Calculated properties

We ran r2SCAN on SrO<sub>2</sub> (space group No. 136) and found that its energy relative to the C2/c structure is 78.26 meV/atom.